At the rev-vdW-DF2 level, the reaction Mo((CH3)3CN)2(N(CH3)2)2* → Mo((CH3)3CN)(N(CH3)2)2* + (CH3)3CN* on Si-terminated tetragonal MoSi2(112) (remark: this method puts whole depositions too far uphill) shows a reaction energy (each species adsorbed separately) of -1.83 eV.
At the RPBE//rev-vdW-DF2 level, the reaction CH₃C(CH)C(CH₂)(CH₃)O* + O* → CH₃C(C)C(CH₂)(CH₃)O* + OH* on the Ru(0001) surface (remark: not checked against measurements) shows a reaction energy (each species adsorbed separately) of 0.12 eV.
According to r2SCAN+rVV10//rev-vdW-DF2, the reaction MoO(OH)Cl₂* + H* → MoOCl₂* + H₂O* on the Mo(321) surface (remark: this method puts whole depositions too far uphill) has a reaction energy (each species adsorbed separately) of 1.45 eV.
According to r2SCAN+rVV10, the etch step (*O)2HfF2 + HF(g) → (*O)HfF3 + *OH (HF breaking the Hf-O back bond; once the site has reacted with 1 HF; Hf in place of the reacting Si atom; the site also has a dative bond to *OH) on hydroxylated α-cristobalite SiO₂(101) (4.9 OH/nm², single silanols) (A_cell = 1.63 nm²) (remark: not checked against measurements; other bonds change too) has a reaction energy (from the separated reactants to the product, at the best site found) of -0.71 eV.
At the RPBE//r2SCAN+rVV10 level, the etch step (*Si)2GeCl2 → the surface without it + GeCl2(g) (GeCl2 leaving; once the site has reacted with 1 Cl2) on Si₀.₅Ge₀.₅(100) (2×1) reconstruction with one Cl on each atom of the dimers (one Ge at the site coordinated before the step to Cl at 2.14 and 2.24 Å and Si at 2.37 and 2.46 Å, 1.22 nm² simulation cell) (remark: r2SCAN+rVV10 missed its lab check on desorption; includes the strain of a crowded layer; one random arrangement of the alloy) shows a reaction energy (to the separated products) of -0.92 eV and a desorption energy of the gaseous product of -0.31 eV.
At the r2SCAN+rVV10//rev-vdW-DF2 level, cleavage of hydrogen from surface-bound Nb(CH₃)₂, with Nb(CH₂)(CH₃) and H both staying adsorbed, on NbSi₂(101̄2) terminated by silicon (remark: this method puts whole depositions too far uphill; a bond is so stretched that an adsorbate may be little more than its pieces) shows a reaction energy (each species adsorbed separately) of -0.40 eV.
At the optB88-vdW//rev-vdW-DF2 level, SiCl* → Cl* + Si* on Co/Si-terminated CoSi(100) (remark: not checked against measurements) shows a reaction energy (each species adsorbed separately) of 0.04 eV.
At the optB88-vdW//r2SCAN+rVV10 level, the reaction OH* + Hacac → acac* + H2O (Hacac = acetylacetone (enol)) on amorphous TiO₂ with 4.1 OH/nm² (in-plane cell area 1.46 nm²) (remark: not checked against measurements; one patch of a glass that a learned potential made) shows a reaction energy (from the separated reactants to the adsorbed products) of -1.31 eV, a reaction energy (from the separated reactants to the separated products) of -0.11 eV, a reaction energy (from the separated reactants to the separated products, with the surface annealed) of -0.49 eV and a desorption energy of the gaseous product of 1.19 eV.